First-principles data

[r2SCAN+rVV10] TaSe2 (tantalum diselenide) (No. 194) (remark: doubtful: it includes the strain energy of another functional's geometry): formation enthalpy = -0.91 eV per atom
[r2SCAN] Sc2GeSiO7 (No. 8) (remark: doubtful: it includes the strain energy of another functional's geometry): formation enthalpy = -3.10 eV per atom
[PBE] zinc-blende AlP (F-43m): formation enthalpy = -0.63 eV per atom; vs measured: formation enthalpy = -39.8 kcal/mol (298 K)
[r2SCAN] PdAuAgSn (No. 166) (remark: doubtful: it includes the strain energy of another functional's geometry): formation enthalpy = -0.14 eV per atom